First-principles data

The (11-20) surface of SrMgAuAg (space group R3m) (9.4 Å film) was studied in hybrid DFT (HSE06), where its calculated bandgap equals 0.00 eV. Within DFT (r2SCAN), the (11-20) surface of RbK₂Bi (space group P-6m2, no. 187) (15.4 Å film) is found to have a calculated bandgap of 0.16 eV. Within DFT (r2SCAN), the (110) surface of Nb2WMo (space group P4/mmm) (6.8 Å film) is found to have a calculated bandgap of 0.00 eV. Within hybrid DFT (HSE06), the (110) surface of FeSi (space group Pm-3m) (13.5 Å film) is found to have a calculated bandgap of 0.00 eV. Measurements on FeSi (cubic) find a band gap of 0.06 eV (approximate, at or below 100 K; gap disappears on warming). The (100) surface of Tl₄InBr₅ (space group I4/m, no. 87) (5.2 Å film) was studied in hybrid DFT (HSE06), where its calculated bandgap equals 3.28 eV. ordered Ba₀.₇₅Ca₀.₂₅S (space group Cmmm, no. 65) was studied in DFT (r2SCAN), where its calculated bandgap equals 2.49 eV. Cs2CoSe2F (space group P-3m1) was studied in GW (G₀W₀@PBEsol), where its calculated bandgap equals 1.16 eV. Y₂Fe₃Al (space group P6₃/mmc, no. 194) was studied in DFT (r2SCAN), where its calculated bandgap equals 0.00 eV. The (010) surface of MgNiSi (space group Pnma, no. 62) (5.9 Å film) was studied in DFT (r2SCAN), where its calculated bandgap equals 0.00 eV. Within EV93, BaCuGa2 (space group Cmcm) is found to have a calculated bandgap of 0.00 eV. The (100) surface of Ta₅Pt (space group C2/m, no. 12) (14.4 Å film) was studied in hybrid DFT (HSE06), where its calculated bandgap equals 0.00 eV. The (10-10) surface of SrPtZn (space group P-62m, no. 189) (18.8 Å film) was studied in hybrid DFT (HSE06), where its calculated bandgap equals 0.00 eV. Within DFT (PBEsol), the (100) surface of La₂SnSe₅ (space group Pbam, no. 55) (4.0 Å film) is found to have a calculated bandgap of 0.87 eV. Experimentally, bulk La2SnSe5 (phase not stated) has an optical gap of 1.65 eV. The (110) surface of LaYAl₂ (space group P4/mmm, no. 123) (10.3 Å film) was studied in hybrid DFT (HSE06), where its calculated bandgap equals 0.00 eV. Within SG4, the (11-20) surface of Sr₂Ni₃ (space group P-3m1, no. 164) (8.1 Å film) is found to have a calculated bandgap of 0.00 eV. Within r2SCAN+SOC, the (100) surface of ScZr₇ (space group Immm, no. 71) (7.8 Å film) is found to have a calculated bandgap of 0.00 eV. Within DFT (PBEsol), the (100) surface of La₂Sc₂Bi₂P (space group I4/mmm, no. 139) (4.8 Å film) is found to have a calculated bandgap of 0.00 eV. Within BEEF-vdW, the (001) surface of Ti₅VGa₆ (space group Immm, no. 71) (11.7 Å film) is found to have a calculated bandgap of 0.00 eV. Within vdW-DF-C09, Zr₂Ti₂CuAg (space group Pm, no. 6) is found to have a calculated bandgap of 0.00 eV. Within PBEsol+DMFT, WMoAl2N4 (space group P3m1) is found to have a calculated bandgap of 0.00 eV. Within hybrid DFT (HSE06), an ultrathin sheet of Sn₂Te₃ (space group R-3m, no. 166) (1 layer) is found to have a calculated bandgap of 0.00 eV. Within HISS, the (11-20) surface of Pb2CdSnTe4 (space group R3m) (6.7 Å film) is found to have a calculated bandgap of 0.77 eV. The (010) surface of Ga₄NP₂As (space group Cm, no. 8) (7.4 Å film) was studied in DFT (PBEsol), where its calculated bandgap equals 1.46 eV. La2Pd2Si3Ge (space group Amm2) was studied in DFT (PBEsol), where its calculated bandgap equals 0.00 eV.